At the harmonic transition-state theory on rev-vdW-DF2 level, the reaction Rh(EtCp)(cod)* → Rh(cyclo[CH2CH2CHCHCH2CHCHCH])(EtCp)* + H* on Rh(111) precovered with 5.7 CO per nm² (1.57 nm² cell, cod: 1,5-cyclooctadiene) (remark: this method missed its lab check on clean surfaces' barriers; the barrier may be too high, as the path starts above the reactants' lowest state; any barrier to entering the layer is left out; may be too fast, as any rise to the separated fragments isn't counted) shows a log10(reaction probability per collision from the gas) at 300 °C, site blocking by the layer ignored of 0.0.
At the PBEsol ΔSCF on r²SCAN+rVV10 geometries level, an N atom (in a molecule with no bond to the surface; bonded to 2 H and C; accepting an H bond from O, donating an H bond to O) of intact adsorbed MeNH2 on (101)-oriented α-cristobalite SiO<sub>2</sub> with a single-silanol surface concentration of 4.9 × 10¹⁴ cm⁻² (adsorption density 0.61 nm⁻²) (remark: not checked against measurements) shows a core-level N 1s binding-energy shift (relative to N bonded to 2 H and C in gaseous MeNH2) of 0.44 eV.
According to optB88-vdW//rev-vdW-DF2, the reaction Al(CH3)3* → Al(CH3)2* + CH3* on Al-terminated γ-TiAl(110) precovered with 17.5 F per nm² (simulation cell of 1.37 nm² in the surface plane) (remark: the same calculation in rev-vdW-DF2 missed its lab check on clean surfaces' barriers; the surface itself rearranges; the layer rearranges into a lower form than its reference; the layer has a lower arrangement that the search missed; the barrier may be too high, as the path starts above the reactants' lowest state; the search may have missed a lower arrangement of the layer; may include a further rebuilding of the surface) has a reverse activation barrier from the separately adsorbed products of 1.99 eV.
At the PBEsol on r²SCAN geometries level, germanium in place of an niobium atom in amorphous Ni<sub>60</sub>Nb<sub>40</sub> (averaged over the different sites) (remark: not checked against measurements; a learned potential made the glass; only 2 sites gave a value) shows a substitution energy relative to bulk Ge and bulk Nb of -0.29 eV.
At the ωB97M-V/SMD//B3LYP-D4 level, the first transition state in the aqueous cleavage of the Si-N bond of Si(OSiH3)2(NH2)-NHSiH3 (a cluster model of silicon oxynitride) by H2F3⁻ (3 further explicit waters, etchant at 1 mol/L, associative path; at this point: Si-F forms) shows a WBI of the Si–N bond to the leaving group of 0.84, an IAO charge on the central Si atom of 1.86 e, an IAO charge on the leaving N of -1.18 e and a Wiberg bond index of the forming Si–F bond of 0.12.
According to ωB97M-V//ωB97X-D3(BJ), the gas-phase dissociative ionization e⁻ + Cr(C2H4)(CO)4 → Cr(CO)4⁺ + C2H4 + 2 e⁻ (remark: not checked against measurements; far from the other functionals; a ground state's spin is unsure) has a thermodynamic threshold (T = 0 K) of 7.58 eV.
According to HSE06 on r²SCAN geometries, a Ga atom (bonded to 4 O; 3.09 Å from the defect) at interstitial H (charge +1; as a hydroxyl; nearest metals Zn at 2.4 Å, Zn at 2.5 Å, Zn at 2.7 Å, Zn at 2.8 Å and Ga at 3.1 Å) in amorphous In-Ga-Zn-O (In:Ga:Zn = 3:1:2) (remark: such values missed their lab check; a learned potential made the glass) has a ⁷¹Ga quadrupole coupling C_Q (eQV_zz/h) of 18.0 MHz.
At the LAK on r²SCAN geometries level, an O atom (bonded to 1 In, 2 Ga and 1 Zn; 3.65 Å from the defect) at interstitial H (charge +1; as a hydroxyl; nearest metals Ga at 2.5 Å, Ga at 2.5 Å, Zn at 2.9 Å, In at 3.0 Å and In at 3.9 Å) in amorphous In-Ga-Zn-O (In:Ga:Zn = 1:2:1) (remark: such values missed their lab check; a learned potential made the glass) shows a ¹⁷O NMR quadrupolar coupling parameter C_Q of -2.83 MHz.
At the DFT (r2SCAN) level, wurtzite AlN with 2.08% Hf on the cation sublattice and 2.08% C on the anion sublattice (zero stress, single Al<sub>47</sub>HfCN<sub>47</sub> SQS, homogeneous polarization switching via the nonpolar h-BN-like phase) (remark: the same calculation in r2SCAN+rVV10 missed its lab check; real films switch at far lower fields) shows an ideal coercive field from the steepest point of the switching energy profile, forward of 31.1 MV/cm and an intrinsic coercive field from the maximum slope of the switching path, backward of 30.3 MV/cm.
At the r²SCAN+rVV10 on rescaled r²SCAN geometries level, O at a vacancy trap on the Nb sublattice of trigonal diniobium nitride (Nb<sub>2</sub>N) [P-31m] (remark: not checked against measurements) shows a common logarithm of the vacancy content per matrix atom that puts half of the O in O–vacancy complexes at 100 °C of -16.7, a common logarithm of the vacancy content per matrix atom that puts half of the O in O–vacancy complexes at 400 °C of -9.7 and a common logarithm of the vacancy content per matrix atom that puts half of the O in O–vacancy complexes at 800 °C of -6.4.
At the r²SCAN+rVV10 level, the reaction SiH3* → SiH2* + H* (decomposition of an adsorbed fragment; the group's H moves to a surface Si atom that is two bonds from its site) at the two atoms of one dimer (Si-SiH3 and Si-H) on otherwise clean Si (001)-2×1 surface with +3.0% in-plane lattice strain (2.51 nm² slab cell) (remark: a bare dimer is flat rather than buckled in some state; on this stretched face a flat dimer may be lower) shows a ZPE correction to the activation barrier, measured from the start of the path of -0.09 eV.
At the PBEsol on HSE06 geometries level, C on O's site next to W on Hf's site in monoclinic HfO2 [P21/c] (charge -2, spin 1, on the O site with 4 Hf at a mean 2.20 Å, about C1 symmetry, nucleus: Hf with 6 O at 2.08 to 2.27 Å and 1 C at 2.16 Å, 3.26 Å from the atom with the most spin) (remark: hardly checked against measurements for such a metal; the isotropic part lacks core polarization) shows a ¹⁷⁷Hf isotropic hyperfine parameter a<sub>iso</sub> of 22.7 MHz and a ¹⁷⁷Hf dipolar HFC A<sub>dip</sub> (A∥ = A<sub>iso</sub> + 2A_dip) of -0.64 MHz.
At the CCSD(T)//ωB97X-D3(BJ) level, the gas-phase conversion of In(CH<sub>3</sub>)<sub>3</sub> to In(CH<sub>3</sub>S)(CH<sub>3</sub>)<sub>2</sub> via protonolysis by CH<sub>3</sub>SH with release of CH<sub>4</sub> (remark: the same calculation in ωB97M-V missed its lab check on activation energies; its basis overbinds saddles with such heavy atoms, so the barrier is probably too low) shows a Δ‡H at 298 K (singlet PES, referenced to separated reactants) of 33.4 kJ mol⁻¹.
At the binary-encounter-Bethe (BEB) theory on G0W0 levels//ωB97X-D3(BJ) level, gaseous InMe(NMe2) (name: (dimethylamido)(methyl)indium) (remark: not checked against measurements) shows a total ionization cross section at an incident electron energy of 8 eV of 0.124 Å², a total ionization cross section at an incident electron energy of 10 eV of 0.874 Å², a total ionization cross section at an incident electron energy of 12 eV of 1.76 Å², a total ionization cross section at an incident electron energy of 15 eV of 3.53 Å², a total ionization cross section at an incident electron energy of 20 eV of 7.19 Å² and a total ionization cross section at an incident electron energy of 30 eV of 12.3 Å².
At the transition-state theory with Eckart tunneling on ωB97M-V//ωB97X-D3(BJ) level, gas-phase ligand exchange between HfHCl<sub>3</sub> and SiH<sub>4</sub> to form HfH<sub>2</sub>Cl<sub>2</sub> and SiH<sub>3</sub>Cl (remark: not checked against measurements) shows a log10 of the per-collision reaction probability at 100 °C in the high-pressure limit of -19.3, a log10 of the per-collision reaction probability at 200 °C in the high-pressure limit of -16.2, a log10 of the per-collision reaction probability at 300 °C in the high-pressure limit of -14.1 and a log10 of the per-collision reaction probability at 400 °C in the high-pressure limit of -12.6.
According to RPBE, Zn_3 on clean TiC(100) (best structure from the search, no reaction with the substrate) (remark: the same calculation in r2SCAN+rVV10 missed its lab check) has an E<sub>b</sub>/n relative to isolated adatoms (positive = attractive) of 0.28 eV, a detachment energy of one atom to an isolated adatom of 0.69 eV, an energy per atom relative to the bulk metal of 0.42 eV and a cohesive energy per atom of the adsorbed cluster, including its bonding to the surface, vs. free atoms (positive = bound) of 0.32 eV.